Computed values

formula; space group; case; theory; remark; result
CuPt-ordered In2AsSb; R3m, No. 160; -; WC; without LO-TO splitting; highest zone-center phonon frequency 210 cm⁻¹
TaNbAsP; Cm; -; PET-OMAD-S (machine-learned potential); -; formation energy -0.87 eV per atom
C2 Hf3 N3 Zr2; R3m, No. 160; +0.8% (0001) biaxial strain; PBE; -; "lattice constant a 3.286 Å; lattice constant c 39.69 Å; density 10.52 g/cm³; mean distance to the nearest neighbour 2.291 Å; shortest distance from N to its first shell of neighbours 2.260 Å; longest distance from N to its first shell of neighbours 2.381 Å"
CaAs2O6; P-31m; -; PBE; -; bulk modulus 116 GPa
La1 Os4 Sb12; Im-3, No. 204; -; PBE; -; formation energy -0.18 eV per atom
Sb2S3; -; sheet; PBE; -; electron affinity 5.20 eV
α-titanium; P6_3/mmc, No. 194; +1% uniaxial strain parallel to [1-100]; r2SCAN; without LO-TO splitting; highest zone-center phonon frequency 170 cm⁻¹
TaSi3C2Ge2; P3m1; -; PBE; -; formation energy 0.20 eV per atom
Al1 Ga1 In2 O6; R3, No. 146; -; r2SCAN; -; formation energy -2.22 eV per atom
Ag1 In1 Mn2 Te4; I-42m, No. 121; -; PBEsol+U; -; largest spin moment on one atom 4.472 μB
vanadium nitride; P6_3/mmc, No. 194; -; PET-OMat-S (machine-learned potential); -; lowest optical phonon at the zone centre (negative if imaginary) 255.1 cm⁻¹
gallium selenide; -; 2D form, -0.8% uniaxial strain along the shortest lattice vector; PBEsol; -; ionization potential 5.89 eV
Ge1 Si14 Sn1; P-42m, No. 111; -; GLLB-SC; -; calculated smallest direct gap 0.619 eV
TaGe2; P6222; -1.5% uniaxial strain along [0001]; PBEsol; -; "density of states within about 0.2 eV of the Fermi level 0.368 states/eV per atom; uniaxial stress, positive in tension -6.444 GPa"
silicon carbide; P6_3/mmc, No. 194; -; SCAN; doubtful: it includes the strain energy of another functional's geometry; energy relative to the P63mc structure 851.5 meV/atom
Co1 Cr2 Tl1; Fm-3m, No. 225; -; SevenNet-l3i5 (machine-learned potential); -; bulk modulus 152 GPa